Q: What does r2SCAN+rVV10 give for Sc3CrC4 [Immm]?
A: The shear modulus G is 137 GPa and the Young's modulus is 327 GPa.

Q: What does r2SCAN+U+rVV10 give for CuCdVO4 [Cmcm]?
A: The shear modulus G is 36 GPa and the Young's modulus is 100 GPa.

Q: What does r²SCAN give for GaZrSe [P4/nmm]?
A: The shear modulus G is 42 GPa and the Young's modulus is 111 GPa.

Task: estimate the r²SCAN result for HfVP [Pnma].
Answer: shear modulus G 122 GPa and Young's modulus 303 GPa

Task: estimate the r²SCAN result for Mn₂Ga₃ [P4/m].
Answer: shear modulus G 58 GPa and Young's modulus 143 GPa

Task: estimate the r²SCAN result for Th₃Co₂Sn₇ [Cmmm].
Answer: shear modulus G 46 GPa and Young's modulus 119 GPa

Task: estimate the r²SCAN result for Zr₃Bi [I-4].
Answer: shear modulus G 44 GPa and Young's modulus 115 GPa

Q: What does r²SCAN give for KBaBi₂O₆ [I-42m]?
A: The shear modulus G is 70 GPa and the Young's modulus is 176 GPa.

Q: What does r2SCAN+rVV10 give for Ge₂Te₃ [P-31m]?
A: The shear modulus G is 14 GPa and the Young's modulus is 36 GPa.

Q: What does r²SCAN give for RhAuBi₂ [P-3m1]?
A: The shear modulus G is 24 GPa and the Young's modulus is 66 GPa.

Q: What does r2SCAN+rVV10 give for Sr₄SiP₄ [P-43n]?
A: The shear modulus G is 34 GPa and the Young's modulus is 85 GPa.

Q: What does r2SCAN+rVV10 give for InSn₂Te₃ [P-3m1]?
A: The shear modulus G is 21 GPa and the Young's modulus is 55 GPa.

Q: What does r²SCAN give for C14 MoFe₂?
A: The shear modulus G is 107 GPa and the Young's modulus is 273 GPa.

Task: estimate the r²SCAN result for CuAl₅ [Cmcm].
Answer: shear modulus G 55 GPa and Young's modulus 138 GPa

Q: What does PBEsol give for Zr3Pd4Ge4 [Immm]?
A: The shear modulus G is 76 GPa and the Young's modulus is 198 GPa.

Task: estimate the r²SCAN result for RaCu₂O₂ [I4₁/amd].
Answer: shear modulus G 21 GPa and Young's modulus 57 GPa

Task: estimate the r²SCAN result for V₇Pt [Im-3m].
Answer: shear modulus G 57 GPa and Young's modulus 156 GPa

Q: What does r2SCAN+rVV10 give for TaW₂ [Fmmm]?
A: The shear modulus G is 115 GPa and the Young's modulus is 304 GPa.

Task: estimate the r²SCAN result for TbWFe₁₁ [Imm2].
Answer: shear modulus G 78 GPa and Young's modulus 200 GPa

Q: What does r²SCAN give for Hf4NiBi2 [I4/mcm]?
A: The shear modulus G is 45 GPa and the Young's modulus is 115 GPa.

In experiments on SiO2 (C2/c), the shear modulus is 61.6 GPa (coesite, 298 K, Voigt-Reuss-Hill average) and the Young's modulus is 157.06 GPa (coesite, 298 K, isotropic aggregate average from single-crystal elastic constants).
Q: What does r2SCAN+rVV10 give for coesite (SiO2) [C2/c]?
A: The shear modulus G is 62 GPa and the Young's modulus is 156 GPa.

Q: What does r2SCAN+rVV10 give for LiCuIn₂Se₄ [I-4]?
A: The shear modulus G is 18 GPa and the Young's modulus is 49 GPa.

Task: estimate the r2SCAN+U result for Bi₂MgMnO₆ [P2₁/c].
Answer: shear modulus G 71 GPa and Young's modulus 178 GPa

Q: What does r²SCAN give for TmZrN₂ [R-3m]?
A: The shear modulus G is 167 GPa and the Young's modulus is 403 GPa.

Q: What does r2SCAN+rVV10 give for Cs2Mg3SnP4 [Cm]?
A: The shear modulus G is 24 GPa and the Young's modulus is 60 GPa.

Task: estimate the r²SCAN result for InAlSeS2 [Cc].
Answer: shear modulus G 16 GPa and Young's modulus 40 GPa

Task: estimate the r²SCAN result for ZnBe₃Se₄ [P-43m].
Answer: shear modulus G 47 GPa and Young's modulus 117 GPa

Task: estimate the r²SCAN result for Sc₂SO₆ [P2₁2₁2₁].
Answer: shear modulus G 96 GPa and Young's modulus 246 GPa

Q: What does r2SCAN+U give for Mg₃₀CdCoO₃₂ [P4/mmm]?
A: The shear modulus G is 127 GPa and the Young's modulus is 304 GPa.

Task: estimate the r2SCAN+U+rVV10 result for K2Mn3Br8 [R-3m].
Answer: shear modulus G 9 GPa and Young's modulus 24 GPa

Task: estimate the r²SCAN result for Zr₂Ag [I4/mmm].
Answer: shear modulus G 42 GPa and Young's modulus 111 GPa

Task: estimate the r²SCAN result for TbV₄Fe₈ [I4/mmm].
Answer: shear modulus G 71 GPa and Young's modulus 182 GPa